Computed values

a mean-field microkinetic model on r2SCAN+rVV10//rev-vdW-DF2 (worse than guessing on published processes) run on thermal ALD of Ni on Ni(111) from Ni(CH2CHCH2)2, then O3, then H2, doses: 10 Pa for 2 s then 100 Pa for 10 s then 100 Pa for 10 s, with 5 s purges (remark: this model missed its lab check; the model has no sink for the precursor's carbon, so any that stays limits growth; no sign that the precursor is stable) finished: atomic layer deposition window, upper temperature (scanned 50–400 °C) = 325 °C
DD-r2SCAN run on rutile GeO₂ (space group P4₂/mnm), Mo_{Ge} center, spin-polarized, total moment 2 μB at charge state 0 and 3 μB at charge state -1 finished: charge-state transition level (0/−1) referenced to the VBM = 4.10 eV, charge-state transition level (0/−1) under the CBM = 0.90 eV
PBEsol ΔSCF on r2SCAN+rVV10 geometries run on (0001)-oriented AlN with three-quarters of a monolayer of fluorine atoms, referenced to the topmost aluminum layer, surface Al atom (bonded to 3 N, and to Cl of the adsorbate; 1.7 Å below the adsorbate-free surface's top heavy atom) beside reacted SiH2Cl2 (split into ClH2Si (on Al and F) and Cl (on Al)), θ = 1.00 nm⁻² (remark: its lab check passed, but had no case like this; the slab has an unscreened polarization field; the slab's own field lowers the top's lines by roughly 0.55 eV against the substrate's; its calibration, in a metal, may not carry over; other products may be lower) finished: Al 2p3/2 binding energy (referenced to the vacuum level of the adsorbate-free surface, calibrated to one measured line) = 79.69 eV
r2SCAN run on MoP (space group P-6m2), Rhᵢ center finished: q_Bader(Rh) = -0.91 e, μ(Rh) = 0 μ_B, Ω_rel = 20.5 Å3, d_min(Rh-P) = 2.12 Å, d_min(Rh-Mo) = 2.61 Å
HSE06 on r2SCAN geometries run on non-crystalline InGaZnO₄ formed by cooling at 270 kelvin per picosecond, metal with a share of the trapped electrons at an O vacancy holding one H (charge -1; with two electrons trapped on metals) (remark: such values missed their lab check, which had only other elements; a learned potential made the glass; most sites may ionize in a larger cell; some sites aren't minima in HSE06; most sites include a lasting rearrangement of the glass; most sites are probably less stable than at charge +1) finished: ¹¹⁵In NMR quadrupolar coupling magnitude abs(C_Q), averaged over the 7 sites with 5 In–O bonds each = 283 MHz
HISS run on O vacancy near the interface of HfO2/SiO2 on Si(001) (model 2), 4.6 Å into amorphous HfO₂ from interface 3 (the second SiO₂/HfO₂ interface), site bonded to 3 Hf (remark: one site in one model; not converged with the cell's size; a lower structure may be missing; the same calculation in HSE06 missed its lab check) finished: U_eff (q = +1) = -0.14 eV
r2SCAN+rVV10 run on a shorted capacitor of polar (Pca21) Hf0.5Zr0.5O2 (111) between Ir(111) electrodes, 6 cation planes thick, ordered alloy, fcc Ir strained to fit the film, abrupt single-domain model, polarization counted from cubic fluorite, with 1/2 O removed and 1/2 N added for each outermost cation at its top interface, polarized toward the top interface (remark: not checked against measurements) finished: Ez in the film (+z along the out-of-plane polarization) = -2.4 MV/cm
r2SCAN+rVV10 run on bare diamond(100), with symmetric dimers (2×1), surface C atom (bonded to H and 3 C; 0.1 Å above the adsorbate-free surface's top heavy atom) beside reacted AlMe2Cl (split into CH2AlCl (on C), CH3 (on C) and H (on C)), θ = 0.99 nm⁻² (remark: other products may be lower) finished: C-H bond distance = 1.09 Å, smallest bond length d(C–C) = 1.53 Å, longest C–C bond length = 1.63 Å